DFT results

Formula  Symmetry  experimental value  Method  Result
BaAuP  Cmcm  -  r2SCAN+rVV10  formation energy -0.99 eV per atom
HfO2:Sn (5 nm, uncomplexed Sn) on SiO2 (3 nm)  -  -  HSE06 defect levels and relaxation energies in a Poisson and trap-rate device model  memory window 3.17 V; log10 of the retention time in s 3.62; log10 of the erase time in s -3.31
Ga2AsSb with +1.7% applied strain  -  -  golden rule with model ε(q) on k·p from HSE with spin-orbit coupling, exact exchange interpolated by composition  log10 of the direct electron Auger coefficient Cn -28.87 cm⁶/s; log10 of the direct hole Auger coefficient Cp -28.59 cm⁶/s
ZrSi2 (zirconium disilicide)  Cmcm  density = 4.9 g/cm³ (C49, x-ray)  r2SCAN  density 4.87 g/cm³; energy above competing phases -4 meV/atom; cohesive energy 5.67 eV/atom; states at Fermi level 0.21 per eV per atom